Computed values

With HSE06 hybrid DFT, we obtain for N on O's site next to N on O's site in bixbyite In2O3 (space group Ia-3) (charge +1, spin 1/2, about C2 symmetry, nucleus: In with 4 O at 2.12 to 2.16 Å and 2 N at 2.22 Å, 2.22 Å from the atom with the most spin) (remark: the isotropic part lacks core polarization) an isotropic hyperfine coupling constant a$_{iso}$ for ¹¹⁵In of -446 MHz and an axial component of the ¹¹⁵In hyperfine tensor, (A∥ − a$_{iso}$)/2 of 24.7 MHz.
With r2SCAN on HSE06 geometries, we obtain for interstitial H next to interstitial O in InGaZnO4 (space group P2/m) (Ga and Zn ordered in rows, charge 0, spin 1/2, about C1 symmetry, nucleus: In with 6 O at 2.16 to 2.24 Å, 5.07 Å from the atom with the most spin) (remark: this charge is never the stable one; the isotropic part lacks core polarization) an isotropic hyperfine coupling constant a$_{iso}$ for ¹¹⁵In of -6.59 MHz and an axial component of the ¹¹⁵In hyperfine tensor, (A∥ − a$_{iso}$)/2 of -0.13 MHz.